SevenNet-l3i5 (machine-learned potential) run on InAlMgO₄ (R3m) finished: formation energy = -2.40 eV per atom
rigid-ion Morse (force field) run on BaSrZrSnO₆ (P4₂/mmc) finished: bulk modulus = 166 GPa
LDA run on AlBAs₂ (R3m) finished: volume = 17.7 Å³ per atom
HSE03 run on Hg₄MgSeTe₄ (I-4) finished: calculated band gap = 0.34 eV